Simulation summary

Calculations on the etch step *ZnF + HF(g) → *ZnF-F + H (on 1 O), where F is shared with Zn and Zn (HF splitting its H-F bond) on fluorinated wurtzite ZnO(10$\bar{1}$0) with 11.9 F per nm² (at a site with one Zn that starts bonded to O at 1.88, O at 1.93, O at 1.99 and F at 2.05 Å, 1.34 nm² cell) with r2SCAN+rVV10 (remark: not checked against measurements; a higher saddle may lie on the way; the saddle covers only a later part of the step; the saddle covers only part of the step; the surface is metastable, as it has a lower form) yield a reverse barrier of 0.28 eV.

With HSE06, we obtain for Al on Y's site next to Ca on Y's site in cubic Y2O3 (Ia-3) (charge 0, spin 1/2, on the Y site with 6 O at a mean 2.28 Å and the Y site with 6 O at a mean 2.28 Å, about C1 symmetry, nucleus: Al with 4 O at 1.83 to 1.88 Å, part of the defect, 2.86 Å from the atom with the most spin) (remark: a lower, rearranged state exists; the isotropic part lacks core polarization) a smallest-magnitude principal component of A(²⁷Al) of -5.70 MHz, a ²⁷Al principal hyperfine constant A$_{ii}$ (middle in magnitude) of -6.67 MHz and a largest-magnitude principal value of the ²⁷Al hyperfine tensor of -6.97 MHz.

Calculations on a Ga atom (neighbours O at 1.83, 1.83 and 1.86 Å; H at 1.56 Å; nearest metal Ga at 3.13 Å; 1.56 Å from the defect) at an O vacancy holding one H (charge +1; as H on metal; the missing O was bonded to 2 In and 2 Ga; nearest metals Ga at 1.6 Å, In at 2.2 Å, In at 2.3 Å, Ga at 2.6 Å and Ga at 3.6 Å) in a-InGaO (In:Ga = 1:1) with r²SCAN (remark: such values missed their lab check; a learned potential made the glass) yield a C_Q (e²qQ/h) of ⁷¹Ga of -12.4 MHz and a quadrupolar asymmetry of 0.57.

With PBEsol ΔSCF on r2SCAN+rVV10 geometries, we obtain for a C atom (bonded to H and 2 C, and to Ru of the surface; C-C 1.45 to 1.53 Å, C-surface Ru 2.18 Å; one of 2 alike) of intact adsorbed CpH on Ru(0001)-p(2×2)-O (θ = 1/4, hcp sites) (coverage 0.99 per nm²) (remark: its lab check passed, but had no case like this; a bond of the surface opens) a C 1s BE (vs. E$_F$, one-point calibration to experiment) of 283.66 eV.

With r2SCAN on HSE06 geometries, we obtain for the Cd$_\text{In}$ defect in c-In$_2$O$_3$ (charge 0, spin 1/2, on the In site with 6 O at a mean 2.19 Å, about C2 symmetry, nucleus: Cd with 6 O at 2.14 to 2.35 Å, part of the defect, 2.14 Å from the atom with the most spin) a local spin population from Voronoi analysis of 0.095 electrons.

With HSE06//r2SCAN+rVV10, we obtain for the reaction OH(surface) + HCl(g) → Cl(surface) + H2O(g) on α-quartz SiO2(10-10) with 7.6 vicinal silanols per nm², after replacing 5.3 OH per nm² by Cl (1.31 nm² cell) (remark: not checked against measurements) a mean energy of reaction for building up this coverage from zero of 0.49 eV and a mean ΔE$_{rxn}$ from 2.3 nm⁻² up to this coverage of 0.46 eV.

With r²SCAN, we obtain for aluminum substituting for hafnium near the interface of amorphous HfO$_2$ on amorphous InGaZn$_4$O$_7$ (1.0 Å into the amorphous HfO2 from interface 1, at a site bonded to 5 O, Fermi level at the VBM of amorphous InGaZn4O7, against fcc Al and hcp Hf) (remark: one site in one model; not converged with the cell's size; not checked against measurements) a formation energy of the defect with charge q = +1 of 2.87 eV.

Calculations on a tetragonal PbTiO$_3$(001) thin film (space group P4mm) with gold (001) top and bottom electrodes shorted together (17 cation planes thick, ending in PbO, fcc Au strained to fit the film, abrupt single-domain model, planes counted from the interface that the polarization points away from) with r2SCAN+rVV10 (remark: not checked against measurements; the electrode is strained by up to 5.7%) yield a mean net Bader charge on the cations of cation layer 1 of 1.42 e, a mean net Bader charge on the cations of cation layer 2 of 2.31 e, a mean net Bader charge on the cations of cation layer 3 of 1.44 e, a mean net Bader charge on the cations of cation layer 4 of 2.31 e, a mean net Bader charge on the cations of cation layer 5 of 1.43 e and a mean net Bader charge on the cations of cation layer 6 of 2.31 e.

With PBE0-D3(BJ)//ωB97X-D3(BJ), we obtain for the gas-phase dissociative ionization e⁻ + MoO2(NH2)(iPr-amd) → MoO2(NH2) + iPr-amd⁺ (rearranged) + 2 e⁻ (iPr-amd: N,N'-diisopropylacetamidinato) (remark: not checked against measurements) a reaction threshold energy from thermochemistry at 0 K of 9.36 eV.

With r²SCAN, we obtain for an O vacancy in a stack of amorphous SiO2 between TiN(001) electrodes with 1.7 more O per nm² (6.2 Å from the electrode's outer plane at interface 2, in the amorphous SiO2, at a site bonded to 2 Si, 8.6×10¹³ per cm²) (remark: one site in one model; not checked against measurements) an E$_f$ at the electrode's E$_F$ (O$_2$ molecule reference) of 5.72 eV, a scavenging energy to move this site's O into the electrode (negative if favourable), on an inner site of the electrode's N, which is pushed towards the interface or into it of 3.84 eV, a ΔE$_{scav}$ for O from this site into a N vacancy already present in the electrode (< 0 favourable) of 1.02 eV and an O transfer energy from this site to the nearer interface (negative = favourable) of 1.43 eV.

Calculations on the Sc$_\text{Hf}$–Ti$_\text{Hf}$ center in m-HfO$_2$ (charge 0, spin 1/2, about C1 symmetry, nucleus: Ti with 7 O at 1.82 to 2.36 Å, part of the defect, 4.23 Å from the atom with the most spin) with r2SCAN on HSE06 geometries (remark: not checked against measurements; a lower, rearranged state exists) yield a nuclear quadrupole coupling constant C$_Q$ of ⁴⁷Ti of 18.1 MHz.

Calculations on the Ge$_\text{Ga}$–Mn$_\text{Ga}$ center in wurtzite GaN (charge +1, spin 2, about C1 symmetry, nucleus: Ga with 4 N at 1.93 to 1.97 Å, 3.18 Å from the atom with the most spin) with HSE06 yield a ⁶⁹Ga quadrupolar coupling constant C$_Q$ of 7.73 MHz, a η$_{EFG}$ of 0.76, a local spin population from Voronoi analysis of 0.009 electrons, an integrated s spin density inside the atomic PAW sphere of 0.004 electrons and a local p-channel spin population (PAW-sphere projection) of 0.007 electrons.

With optB88-vdW//rev-vdW-DF2, we obtain for the dissociation of adsorbed Rh(C$_2$H$_4$)$_2$ into adsorbed Rh(C$_2$H$_4$) and C$_2$H$_4$ on the Al/Rh-terminated RhAl(110) surface bearing 4.0 Al(CH$_3$) per nm² (1.01 nm² cell) (remark: the same calculation in rev-vdW-DF2 missed its lab check on clean surfaces' barriers) a difference in gas-referenced transition-state energy between the covered and clean surfaces (covered − clean) of -0.54 eV.

Calculations on the B$_\text{Mg}$–Sc$_\text{Mg}$ center in periclase (MgO) (charge +1, spin 1/2, about Cs symmetry) with DD-PBE0 on HSE06 geometries yield a total spin population on the B atoms of 0.67 electrons, a total spin population on the Mg atoms of 0.04 electrons, a total spin population on the O atoms of 0.29 electrons and a total spin population on the Sc atoms of 0.00 electrons.

With r2SCAN ΔSCF on r2SCAN+rVV10 geometries, we obtain for a surface Co atom (bonded to 9 Co, and to C and 2 Co of the adsorbate; 0.1 Å above the adsorbate-free surface's top heavy atom) beside the adsorbed product of the step CCTBA → CO* + C11H10Co2O5* (CCTBA dissociates at its Co-C bond) on bare Co(0001) (coverage 1.19 per nm²) (remark: its lab check passed, but had no case like this; its calibration, in a metal, may not carry over; the product may have lower forms; about the mean of a spin-split line) a Co 2p3/2 BE (vs. E$_F$, one-point calibration to experiment) of 778.39 eV.

Calculations on the Ca$_\text{Al}$–H$_\text{i}$ center in wurtzite AlN (P6$_3$mc, No. 186) (charge +1, spin 1/2, about C1 symmetry, nucleus: Al with 4 N at 1.85 to 1.94 Å, 1.94 Å from the atom with the most spin) with HSE06 (remark: the isotropic part lacks core polarization) yield a smallest-magnitude principal component of A(²⁷Al) of -19.9 MHz, a ²⁷Al principal hyperfine constant A$_{ii}$ (middle in magnitude) of -22.7 MHz and a largest-magnitude principal value of the ²⁷Al hyperfine tensor of -23.6 MHz.